uncovered (111) face of CoSi2 with a terminal silicon–cobalt–silicon trilayer, surface Si atom (bonded to 2 Co and 2 Si, and to C of the adsorbate; level with the adsorbate-free surface's top heavy atom; one of 2 alike) beside intact adsorbed CF, adsorbed at an areal density of 0.91/nm²
functional: r²SCAN+rVV10
remark: at best metastable, as a reacted form is lower; a bond of the surface opens
shortest bond length Si-Co: 2.34 Å
longest bond length Si-Co: 2.35 Å
shortest bond length Si-Si: 2.50 Å
longest bond length Si-Si: 2.51 Å
bond length Si-C (to the adsorbate): 1.99 Å